First-principles data

Mo((CH3)3CN)2(N(CH3)2) adsorbed on Si-terminated Mo5Si3(110) by r2SCAN+rVV10//rev-vdW-DF2 (remark: the same calculation in rev-vdW-DF2 missed its lab check) → ΔE$_{f}$ [Mo(s), CH$_{4}$(g), NH$_{3}$(g), H$_{2}$(g) reference] 7.29 eV
CH3C(CH2)NCHCHN adsorbed on Al-terminated NiAl(100) by rev-vdW-DF2 (remark: this method missed its lab check) → formation energy w.r.t. CH$_{4}$(g) + NH$_{3}$(g) + H$_{2}$(g) 3.15 eV
As vacancy near the heterointerface of In$_{0.5}$Al$_{0.5}$As grown pseudomorphically on In$_{0.5}$Ga$_{0.5}$As(001), 2.2 Å into the In0.5Al0.5As from interface 1, at a site bonded to 2 Al + 2 In, Fermi level at the VBM of In0.5Ga0.5As, against grey As by HISS (remark: one site in one model; includes a wider rearrangement of the stack; not checked against measurements) → defect formation energy in charge state -2 6.34 eV
interstitial H in amorphous InGaZnO4 of low density (5.53 g/cm³), mean over 6 sites with 1 Ga + 2 Zn around the hydroxyl's O, Fermi level at the conduction band minimum, against ½H2 by HSE06 (remark: a learned potential made the glass; not checked against measurements) → formation energy in charge state +1 -0.59 eV
SiOC(CH$_{3}$)(CHC(CH$_{3}$)(O))/Ir(100) by RPBE//rev-vdW-DF2 (remark: the same calculation in rev-vdW-DF2 missed its lab check) → E$_{f}$ (vs. CH$_{4}$(g), H$_{2}$O(g), SiH$_{4}$(g), H$_{2}$(g)) 4.03 eV
CH$_{3}$-precovered Rh(211) (7.5 CH$_{3}$ per nm²) with adsorbed CH$_{2}$, periodic surface cell of 1.07 square nanometres by RPBE//rev-vdW-DF2 (remark: the same calculation in rev-vdW-DF2 missed its lab check on clean surfaces; an adsorbed state may be short-lived) → formation energy w.r.t. CH$_{4}$(g) + H$_{2}$(g) 1.96 eV, change in adsorption energy relative to the clean surface (positive = weaker binding) 1.07 eV
adsorbed CCHC(CC)CC on Al/Ru-terminated RuAl(110) by RPBE//rev-vdW-DF2 (remark: the same calculation in rev-vdW-DF2 missed its lab check) → formation energy w.r.t. CH$_{4}$(g) + H$_{2}$(g) 12.12 eV
oxygen vacancy near the SiO$_{2}$/Si(111) interface, 4.5 Å into a-SiO$_{2}$ from interface 1, 2 Si neighbors (E$_{F}$ = E$_{VBM}$ of Si, μ set by O$_{2}$ molecules) by HISS (remark: one site in one model; not checked against measurements) → defect formation energy in charge state +2 7.88 eV, defect formation energy in charge state +1 7.42 eV, defect formation energy in charge state 0 5.80 eV
Mo(N(CH3)2)3 adsorbed on Mo/Si-terminated tetragonal MoSi2(110) by optB88-vdW//rev-vdW-DF2 (remark: the same calculation in rev-vdW-DF2 missed its lab check) → ΔE$_{f}$ [Mo(s), CH$_{4}$(g), NH$_{3}$(g), H$_{2}$(g) reference] 3.12 eV
interstitial H near the interface of Hf$_{0.5}$Zr$_{0.5}$O$_{2}$/SiO$_{2}$ on Si(001), 0.6 Å into the amorphous SiO2 from interface 2, the first interface of SiO2 with Hf0.5Zr0.5O2, bonded to 1 O at charge +1, bonded to 1 Hf at charge -1, Fermi level at the VBM of Si, against H2 molecules by HSE06 (remark: one site in one model; not checked against measurements) → defect formation energy in charge state +1 -0.27 eV
SiH$_{2}$Cl adsorption on NiSi(111) terminated by both Ni and Si, bearing 1.9 preadsorbed ethylcyclopentadienyl ligands per nm², periodic surface cell of 1.54 square nanometres by r2SCAN+rVV10//rev-vdW-DF2 (remark: the same calculation in rev-vdW-DF2 missed its lab check on clean surfaces) → formation energy w.r.t. SiH$_{4}$(g) + HCl(g) + H$_{2}$(g) -1.91 eV
SiH$_{3}$SiHSiH$_{3}$ adsorbed on the Si-terminated TaSi$_{2}$(10$\bar{1}$2) surface pre-covered by 7.9 Br nm⁻², periodic surface cell of 1.53 square nanometres by rev-vdW-DF2 (remark: this method missed its lab check on clean surfaces; the surface itself rearranges; an adsorbed state may be short-lived; the layer has a lower arrangement that the search missed; may include a further rebuilding of the surface) → formation energy w.r.t. SiH$_{4}$(g) + H$_{2}$(g) 0.54 eV
O vacancy near the interface of amorphous SiO$_{2}$ on one-layer MoS$_{2}$, site with bonds to 2 Si in the amorphous SiO$_{2}$ layer, 5.5 Å from interface 2, E$_{F}$ at the top of the monolayer MoS$_{2}$ valence band, with respect to O$_{2}$ molecules by r2SCAN+rVV10 (remark: one site in one model; not converged with the cell's size; not checked against measurements) → defect formation energy in charge state +2 7.59 eV
Hf(CH2)(CH3)Cp2 adsorbed on Hf/N-terminated HfN(100) by optB88-vdW//rev-vdW-DF2 (remark: the same calculation in rev-vdW-DF2 missed its lab check) → reaction energy of formation from solid hafnium, gaseous CH$_{4}$ and gaseous H$_{2}$ 9.43 eV
substitutional W on the Hf site near the interface of amorphous HfO$_{2}$ on monolayer WSe$_{2}$, 5.9 Å into the amorphous HfO2 from interface 1, at a site bonded to 7 O, Fermi level at the VBM of monolayer WSe2, against bcc W and hcp Hf by HISS (remark: one site in one model; not converged with the cell's size; a hybrid's energy for a metal is a doubtful reference; not checked against measurements) → defect formation energy in charge state -1 8.77 eV
N(CH3)2 adsorbed on Al-terminated Al3Ta(110) precovered with 17.2 Al per nm², 1.4 nm² cell by rev-vdW-DF2 (remark: this method missed its lab check on clean surfaces) → formation energy w.r.t. CH$_{4}$(g) + NH$_{3}$(g) + H$_{2}$(g) 0.66 eV, change in adsorption energy relative to the clean surface (positive = weaker binding) 0.05 eV
one H substituting for O in amorphous In-Sn-Zn oxide (In:Sn:Zn = 4:1:1), mean over sites, E$_{F}$ = E$_{c}$, versus ½O$_{2}$ and ½H$_{2}$ by DD-PBE0 (remark: a learned potential made the glass; not checked against measurements) → formation energy in charge state +1 2.78 eV
SiH$_{2}$ adsorbate on delta-Ni$_{2}$Si(100) indexed with b < a < c, Ni termination, precovered with PF$_{3}$ at 2.9 nm⁻², periodic surface cell of 1.05 square nanometres by optB88-vdW//rev-vdW-DF2 (remark: the same calculation in rev-vdW-DF2 missed its lab check on clean surfaces; the layer rearranges into a higher form than its reference, and a lower one may exist) → formation energy w.r.t. SiH$_{4}$(g) + H$_{2}$(g) -0.88 eV, change in adsorption energy relative to the clean surface (positive = weaker binding) 0.15 eV
a Ga vacancy near the interface of HfO2 on GaN(0001), 6.1 Å into the GaN from interface 1, the Ga face, (0001), of GaN against HfO2, at a site bonded to 4 N, Fermi level at the VBM of GaN, against α-Ga by r2SCAN (remark: one site in one model; not converged with the cell's size; not checked against measurements) → defect formation energy in charge state -3 10.88 eV
atomic N adsorbed on Mo(110) precovered with 2.9 (CH3)3CN per nm², 1.75 nm² cell by r2SCAN+rVV10//rev-vdW-DF2 (remark: the same calculation in rev-vdW-DF2 missed its lab check on clean surfaces) → formation energy w.r.t. NH$_{3}$(g) + H$_{2}$(g) -1.05 eV
atomic N adsorbed on Ru(0001) precovered with 0.6 cymene per nm², 1.59 nm² cell, cymene: p-cymene by rev-vdW-DF2 (remark: this method missed its lab check on clean surfaces) → formation energy w.r.t. NH$_{3}$(g) + H$_{2}$(g) -0.42 eV
V_O near the Al$_{2}$O$_{3}$/In$_{0.5}$Ga$_{0.5}$As(001) interface (As-terminated In$_{0.5}$Ga$_{0.5}$As), 4.6 Å into the amorphous Al2O3 from interface 2, the lower As-terminated (001) face of In0.5Ga0.5As against Al2O3, at a site bonded to 3 Al, Fermi level at the VBM of In0.5Ga0.5As, against O2 molecules by r2SCAN (remark: one site in one model; not checked against measurements) → defect formation energy in charge state 0 6.60 eV
Al(CH3CH(CH2)CH3)I adsorbed on Al/Cu-terminated θ-CuAl2(101) by optB88-vdW//rev-vdW-DF2 (remark: the same calculation in rev-vdW-DF2 missed its lab check) → ΔE$_{f}$ [Al(s), CH$_{4}$(g), HI(g), H$_{2}$(g) reference] 0.13 eV
Hf(cyclo[CCHCHCHCH])CpCl2 adsorbed on Si-terminated HfSi(210) (axes b < c < a) by r2SCAN+rVV10//rev-vdW-DF2 (remark: the same calculation in rev-vdW-DF2 missed its lab check; an adsorbate's ring lies on the surface, and has nearly left its metal) → ΔE$_{f}$ [Hf(s), CH$_{4}$(g), HCl(g), H$_{2}$(g) reference] 6.00 eV
SiH$_{3}$SiH$_{2}$SiH$_{2}$* on Si-terminated C54-TiSi$_{2}$(111) with 4.4 preadsorbed CH$_{3}$CH(CH$_{3}$)O* per nm², periodic surface cell of 1.36 square nanometres by rev-vdW-DF2 (remark: this method missed its lab check on clean surfaces; the surface itself rearranges; the layer rearranges into a higher form than its reference, and a lower one may exist; the layer has a lower arrangement that the search missed; the search may have missed a lower arrangement of the layer) → formation energy w.r.t. SiH$_{4}$(g) + H$_{2}$(g) 0.58 eV, change in adsorption energy relative to the clean surface (positive = weaker binding) 1.38 eV
adsorbed RhCl on RhAl(110) (mixed Al/Rh termination, Cl precoverage 4.0 nm⁻²), periodic surface cell of 1.01 square nanometres by r2SCAN+rVV10//rev-vdW-DF2 (remark: the same calculation in rev-vdW-DF2 missed its lab check on clean surfaces) → reaction energy of formation from solid rhodium, gaseous HCl and gaseous H$_{2}$ -0.02 eV, change in adsorption energy relative to the clean surface (positive = weaker binding) 0.23 eV
interstitial oxygen near the interface between amorphous Al$_{2}$O$_{3}$ and the underlying amorphous InGaZnO$_{4}$, 6.0 Å into the amorphous InGaZnO4 from interface 2, bonded to 2 O at charge +2, bonded to 1 Ga + 3 In + 1 Zn at charge -2, Fermi level at the VBM of amorphous InGaZnO4, against O2 molecules by r2SCAN (remark: one site in one model; not converged with the cell's size; not checked against measurements) → defect formation energy in charge state +1 0.67 eV
P on In's site near the interface of Al2O3 on In-terminated InP(001), 3.0 Å into the InP from interface 1, the upper cation-terminated (001) face of InP against Al2O3, at a site bonded to 4 P, Fermi level at the VBM of InP, against black P and tetragonal In by r2SCAN (remark: one site in one model; includes a wider rearrangement of the stack; not converged with the cell's size; not checked against measurements) → defect formation energy in charge state 0 2.05 eV
cyclo[CCCHCHCHCH] adsorbed on Pt(111) by RPBE//rev-vdW-DF2 (remark: the same calculation in rev-vdW-DF2 missed its lab check) → formation energy w.r.t. CH$_{4}$(g) + H$_{2}$(g) 7.91 eV
interstitial carbon near the interface between amorphous HfO$_{2}$ and the underlying amorphous InGaZn$_{4}$O$_{7}$, 1.7 Å into the amorphous InGaZn4O7 from interface 2, bonded to 3 O at charge +4, bonded to 2 O + 1 Zn at charge +2, Fermi level at the VBM of amorphous InGaZn4O7, against graphite by r2SCAN (remark: one site in one model; not converged with the cell's size; not checked against measurements) → defect formation energy in charge state +4 -6.03 eV
an interstitial N2 molecule in amorphous Ga-Zn oxide (Ga:Zn = 1:1), at a site beside a void where it rests at charge 0 as an N2 molecule, with N bonded to Zn at 2.33 Å, and N bonded to no metal, Fermi level at the conduction band minimum, against N2 gas by HSE06 (remark: a learned potential made the glass; not checked against measurements; without dispersion; one site in one model) → formation energy in charge state 0 1.17 eV
H* on Al-terminated Al$_{3}$Ti(110) pre-covered with 17.1 H nm⁻², periodic surface cell of 1.4 square nanometres by rev-vdW-DF2 (remark: this method missed its lab check on clean surfaces; the search may have missed a lower arrangement of the layer) → formation energy w.r.t. H$_{2}$ gas -0.04 eV, change in adsorption energy relative to the clean surface (positive = weaker binding) 0.11 eV